Simulation summary

Within r²SCAN+rVV10, FeZr6Br14 [No. 64] is found to have an average net Bader charge per Fe atom of -2.27 e, an average net Bader charge per Zr atom of 1.85 e and an average net Bader charge per Br atom of -0.63 e.
Na3Cr2VO6 [C2/m] was studied in r²SCAN+U shifted to the HSE06 gap, where its photon energy hν at the 1 per micron onset of direct absorption equals 3.19 eV, its calculated absorption edge offset above E_g equals 0.37 eV, its photon energy hν at the 10 per micron onset of direct absorption equals 4.84 eV, its optical absorption coefficient for vertical transitions at a wavelength of 589 nm equals 0.00 per μm and its maximum theoretical PV efficiency for a 0.5-micrometer-thick absorber (direct absorption only) equals 0.9 %.
Sc4Zn [No. 139] was studied in r2SCAN, where its Fermi-level density of states equals 0.83 per eV per atom.
Ti3CoNi2 [P4/mmm] was studied in r2SCAN, where its absolute value of the nuclear quadrupole coupling constant of nickel equals 2.43 MHz and its highest Ni NQR frequency equals 1.22 MHz.
Within r2SCAN, ZrCo4Ag [No. 216] is found to have a logarithmic volume derivative of the magnetic moment of 1.02 and a bulk modulus of elasticity of 166 GPa.
Sn2GeF6 [No. 2] was studied in r2SCAN, where its hole effective mass along a direction 18° from [1−1−1] equals 1.2 m_0, its hole effective mass along a direction 18° from [1−11] equals 1.9 m_0 and its hole effective mass along a direction 3° from [110] equals 7.9 m_0.
Rb3Nd2AcS6 [No. 12] was studied in HSE06 (remark: 4f levels left out), where its calculated smallest direct band-gap energy E_g,dir equals 3.56 eV.
NaAuSnTe2 [No. 13] was studied in r²SCAN+rVV10, where its Au 5d electron count per atom (filled states) equals 9.6, its barycentre of the filled part of the Au 5d band referenced to the Fermi energy equals -4.85 eV, its Sn 5s electron count per atom (filled states) equals 1.8, its barycentre of the filled part of the Sn 5s band referenced to the Fermi energy equals -6.72 eV, its Sn 5p electron count per atom (filled states) equals 2.1 and its Te 5s electron count per atom (filled states) equals 1.8.
LaCoSi2 [No. 63] was studied in r2SCAN, where its minimum Co–Si interatomic distance equals 2.29 Å and its minimum La–Si interatomic distance equals 3.11 Å.
NpSnF6 [Fm-3m] was studied in r²SCAN+U, where its maximum spin moment within an atomic sphere equals 2.60 μB.
Within r2SCAN, CsB3O3F2(OH)2 [No. 14] is found to have a mean Cs Bader volume of 36.3 Å^3, a mean H Bader volume of 1.9 Å^3, a mean B Bader volume of 1.4 Å^3, a mean O Bader volume of 17.6 Å^3 and a mean F Bader volume of 16.0 Å^3.
Within r2SCAN, Ba5IrAg2 [C2/c] is found to have an ω_p of 1.38 eV, a square root of the mean-square Fermi velocity of 2.35 ×10⁵ m/s, a figure of merit ρ_0λ of 66.1 ×10⁻¹⁶ Ω m², a minimum plasma frequency of 1.20 eV, a maximum plasma frequency of 1.50 eV and a product of bulk resistivity and mean free path (ρ_0λ) along the optimal axis of 57.0 ×10⁻¹⁶ Ω m².
C18H12MnN2O4 [P-1] was studied in r²SCAN+rVV10, where its average net Bader charge per N atom equals -1.35 e, its average net Bader charge per H atom equals 0.09 e, its average net Bader charge per Mn atom equals 1.57 e, its average net Bader charge per C atom equals 0.29 e and its average net Bader charge per O atom equals -1.29 e.
Within r2SCAN, IrCu2Zn [No. 123] is found to have a Fermi-level density of states of 0.47 per eV per atom.
Ca4Hg3Sb [No. 139] was studied in r2SCAN, where its real part of the relative permittivity at 633 nm equals -9.5 and its imaginary dielectric function ε_2(633 nm) equals 14.
Y4ZnInAl2 [No. 166] was studied in r2SCAN, where its interband contribution to ε_2 at 0.5 eV equals 16, its interband contribution to ε_2 at 0.75 eV equals 7.1, its interband contribution to ε_2 at 1 eV equals 12, its interband contribution to ε_2 at 1.25 eV equals 30, its interband contribution to ε_2 at 1.5 eV equals 38 and its interband contribution to ε_2 at 2 eV equals 28.
Within r2SCAN, Sr4Ag3Ga [Pmm2] is found to have an elastic constant C44 of 18.7 GPa, an elastic constant C55 of 15.7 GPa and an elastic constant C66 of 19.5 GPa.
Within r2SCAN, HfZrFe4 [F-43m] is found to have a mean Hf Bader volume of 14.8 Å^3, a mean Zr Bader volume of 14.2 Å^3 and a mean Fe Bader volume of 14.8 Å^3.
Within r2SCAN, SrPd3In3 [No. 176] is found to have a calculated bandgap of 0.00 eV.
Within r²SCAN+U shifted to the HSE06 gap, MnFe3(PO4)4 [No. 7] is found to have a photon energy hν at the 1 per micron onset of direct absorption of 3.41 eV, a calculated absorption edge offset above E_g of 0.02 eV, a photon energy hν at the 10 per micron onset of direct absorption of 4.29 eV, an optical absorption coefficient for vertical transitions at a wavelength of 589 nm of 0.00 per μm and a maximum theoretical PV efficiency for a 0.5-micrometer-thick absorber (direct absorption only) of 1.1 %.
Within r2SCAN, MgCd3O4 [Cmmm] is found to have an elastic constant C11 of 233 GPa, an elastic constant C12 of 120 GPa, an elastic constant C13 of 106 GPa, an elastic constant C22 of 225 GPa, an elastic constant C23 of 107 GPa and an elastic constant C33 of 235 GPa.
Within r2SCAN, Ba2Au7As [P-4m2] is found to have an interband contribution to ε_2 at 0.5 eV of 52, an interband contribution to ε_2 at 0.75 eV of 41, an interband contribution to ε_2 at 1 eV of 25, an interband contribution to ε_2 at 1.25 eV of 31, an interband contribution to ε_2 at 1.5 eV of 30 and an interband contribution to ε_2 at 2 eV of 18.
Within GW (G0W0@r²SCAN), BiInO3 [R3c] is found to have a calculated bandgap of 4.50 eV.
BaSr(CN2)Br2 [No. 8] was studied in r2SCAN, where its effective mass of electrons equals 0.46 m_0.